{"formula": "tetragonal PtRh₃Sr₂As₄", "sg": "P4̄m2, no. 115", "xc": "r²SCAN", "absorption of a small sphere in water (400 to 700 nm) [μm²/μm³]": 28, "absorption of a small sphere in water (700 to 1350 nm) [μm²/μm³]": 7.0}
{"formula": "Ca2RhIn3", "sg": "P63/mmc", "xc": "r²SCAN", "reflectance (450 nm) [%]": 58, "reflectance (550 nm) [%]": 55, "reflectance (633 nm) [%]": 60, "reflectance (650 nm) [%]": 60}